compound; symmetry; system; theory; remark; binding energy (positive if they attract) (Zr_Hf(0) + F_i(+1) → Zr_Hf–F_i(+1)) [eV]
monoclinic HfO2; P21/c; Zr on Hf's site next to interstitial F; PBE0; "Zr_Hf–F_i(+1) can rearrange into a lower defect; Zr_Hf–F_i can rearrange into a lower defect; F_i(+1) can rearrange into a lower defect; F_i can rearrange into a lower defect"; 0.03